Computed values

1. TiCl4 adsorbed on bare Ge(100), with buckled dimers (p(2×2)), coverage 0.78 per nm², intact: r2SCAN+rVV10 shortest bond from adsorbate Ti to surface Ge 2.60 Å, shortest bond from adsorbate Cl to surface Ge 2.44 Å, largest Ti-Cl bond length change upon adsorption 0.251 Å